crystal	space group	functional	ρ [g/cm^3]	energy above the lowest-energy combination of other phases [meV atom⁻¹]
NaCa$_2$Nd$_5$Al$_4$O$_{16}$	Pmm2	DFT (r2SCAN)	5.94	21